Simulation summary

r2SCAN+rVV10 predicts that ordered Sr₀.₅Ca₀.₅YTe₂ (P2/m) has a Re ε_r at 633 nm wavelength of 2.5 and an ε″(633 nm) of 1.8. r2SCAN meta-GGA predicts that WNbTa (C2/m) has a Re ε_r at 633 nm wavelength of -0.32 and an ε″(633 nm) of 22.